1,2,4-triazole adsorbed on α-cristobalite SiO2(101) with 2.4 OSiMe3 and 2.4 OH per nm², molecular adsorption, coverage 0.61 nm⁻² | RPBE-D3//r2SCAN+rVV10 (remark: not checked against measurements; distant slab atoms move, so it may depend on the cell's size; one of several forms of this termination) | adsorption energy (negative if bound): -0.77 eV